First-principles data

substrate-free ZrO2 film with a thickness of 8 cation layers, cut parallel to the (111) plane of the polar Pca21 crystal, polarized along c, with OH⁻ and H⁺ bound to the positive and negative surfaces respectively, each at a coverage of 1 per 46 Å² / r²SCAN on r²SCAN+rVV10 geometries (remark: not checked against measurements; sensitive to the arrangement of H) / ΔE_vac (P+ surface minus P− surface) 0.54 eV
a free-standing (100) film of 6 cation layers cut from polar orthorhombic (Pca21) Hf0.5Zr0.5O2, polar axis c, Hf and Zr in alternate planes, with 2 NH3 taken up on each face per 26 Å² cell / r²SCAN+rVV10 (remark: not checked against measurements; sensitive to the arrangement of H) / ΔE_vac (P+ surface minus P− surface) -0.71 eV / change in ionization potential relative to the bare film (from the bulk VBM, averaged over both surfaces) -3.38 eV